1. EuSiF6 in No. 132: r2SCAN+U, with Eu²⁺ and U = 5 eV band gap with the 4f electrons by r2SCAN+U 4.13 eV
2. Mg(OH)2·H2O in No. 4: r2SCAN+D3 volume 7.4 Å³/atom